{"formula": "Pt3Cu8", "sg": "C2/m, no. 12", "case": "neutral antisite copper on the platinum sublattice (Cu_Pt) (next to 11 Cu and 1 Pt), 33-atom cell", "xc": "HSE06", "remark": "doubtful: the k-mesh, or the interpolation on it, may be too coarse", "DOS within ~0.4 eV of E_F [states/eV per atom]": 0.220}
{"formula": "TaNbRu5Co", "sg": "P4/mmm, no. 123", "case": "nickel replacing cobalt (Ni_Co), 1 in 4", "xc": "HSE06", "substitutional energy [eV]": -0.98}
{"formula": "SrCaAuAl", "sg": "Amm2, no. 38", "case": "neutral antisite aluminum on the strontium sublattice (Al_Sr), 24-atom cell", "xc": "HSE06", "DOS within ~0.4 eV of E_F [states/eV per atom]": 0.530}
{"formula": "Hf4Zr2S3", "sg": "P-1, no. 2", "xc": "HSE06", "DOS within ~0.4 eV of E_F [states/eV per atom]": 0.249, "mixing enthalpy with respect to P-3m1 Zr2S and P-3m1 Hf2S [meV atom⁻¹]": 0.467}